Computed values

compound	space group	system	method	remark	result
In6GaP7	P1	neutral In vacancy (site 2 of 3), 28-atom cell	DFT-r2SCAN	doubtful: the moment doesn't fit the electron count, so bands are partly filled on this k-mesh	net spin moment of the cell 2.5 μB; largest spin moment on one atom 0.458 μB
YSc4	C2/m, #12	-	DFT-PBEsol	-	density of states within about 0.4 eV of the Fermi level 1.736 states/eV per atom
Ba3Fe2PbO9	P-3m1, #164	-	DFT-r2SCAN	-	lattice constant a 5.729 Å; lattice constant c 7.035 Å; density 7.264 g/cm³; mean distance to the nearest neighbour 2.138 Å; mean distance from Ba to its 12 nearest neighbours 2.869 Å
HgCr2Se4	Fd-3m, #227	point defect Se_Hg⁰, 28-atom host supercell	DFT-r2SCAN	-	mean outward shift of the defect site's first shell of neighbours 0.031 Å; largest shift of a host atom 0.074 Å
Nb2CrPt9	P4/mmm	neutral Nb vacancy, 24-atom cell, from the pure elements	DFT-PBEsol	-	defect formation energy 2.69 eV
Ga2S2Te	I41md	C substituting for Ga, 1 in 16	DFT-HSE06	-	lattice constant a 7.134 Å; lattice constant c 10.08 Å; mean distance from the doped site to its 4 nearest neighbours 2.062 Å; change in volume per atom -2.837 %
Na3LaAs2	C2/m, #12	-	DFT-PBEsol	-	lattice constant a 8.155 Å; lattice constant b 4.710 Å; lattice constant c 7.361 Å; density 4.202 g/cm³; mean distance to the nearest neighbour 2.919 Å; mean distance from La to its 6 nearest neighbours 3.174 Å
Li5ReN4	Pmmn	(010) surface, 13.4 Å film	MS-PBEl	-	ionization potential 3.98 eV
Ag3Cu	P-6m2, #187	-	PET-OMAD-S (machine-learned potential)	-	elastic constant C44 27.88 GPa; Poisson's ratio (Hill average) 0.378; longitudinal speed of sound in a polycrystal 3.964 km/s; transverse speed of sound in a polycrystal 1.754 km/s; elastic Debye temperature 236.7 K
Ba2HgAsSb	P2_1/m, #11	(010) facet, 4.7 Å slab	HLE16	-	calculated smallest direct gap 1.585 eV
ordered Mg0.5Cd0.5S0.75Te0.25	R3m, #160	point defect V_S⁰ (next to 3 Cd and 1 Mg), 32-atom host supercell	DFT-r2SCAN	-	mean outward shift of the defect site's first shell of neighbours -0.246 Å; largest shift of a host atom 0.279 Å
ScPtPdIn	F-43m, #216	-	r2SCAN+SOC	doubtful: it includes the strain energy of another functional's geometry	energy of formation -0.97 eV per atom
Mg5Au6Ga	C2/m, #12	point defect V_Au⁰ (next to 6 Au, 2 Ga and 6 Mg), 24-atom host supercell	r2SCAN+rVV10	doubtful	density of states within about 0.4 eV of the Fermi level 0.318 states/eV per atom
PbSn4S5	I4, #79	(100) facet, 18.3 Å slab	DFT-PBEsol	-	surface energy 0.19 J/m²
MgYPd4Sn2	C2/m, #12	-	DFT-PBEsol	-	volume 17.7 Å³ per atom
Sr4Pt3Ga	Pmm2, #25	point defect V_Sr⁰ (next to 2 Ga and 5 Pt), 32-atom host supercell	r2SCAN+SOC	-	density of states within about 0.4 eV of the Fermi level 0.429 states/eV per atom